DFT results

the gas-phase dissociative ionization e⁻ + HfH(vinyl)3 → HfH(vinyl)2 + C2H3⁺ + 2 e⁻; B2GP-PLYP-D3(BJ)//ωB97X-D3(BJ) (remark: not checked against measurements); thermochemical reaction threshold ΔE(0 K): 12.41 eV
gas-phase ion-pair formation e⁻ + NiCl2(thf) → NiCl(thf)⁺ + Cl⁻ + e⁻, thf: tetrahydrofuran; ωB97M-V//ωB97X-D3(BJ) (remark: not checked against measurements); thermochemical reaction threshold ΔE(0 K): 7.21 eV